Simulation summary

DFT-r2SCAN predicts that an O atom (of a hydroxyl; neighbours Ga at 1.95 Å (which has 4 O), Zn at 2.07 Å (5 O), Zn at 2.36 Å (5 O); H at 0.968 Å; 0.97 Å from the defect) at interstitial H (charge +1; as a hydroxyl; nearest metals Ga at 2.3 Å, Zn at 2.6 Å, Zn at 2.9 Å, Zn at 3.6 Å and Zn at 3.6 Å) in low-density amorphous structure of InGaZnO4 at 5.53 grams per cubic centimetre (remark: such values missed their lab check; a learned potential made the glass; includes a lasting rearrangement of the glass) has a quadrupole coupling C_Q of ¹⁷O of -6.45 MHz and a field-gradient asymmetry η of 0.40.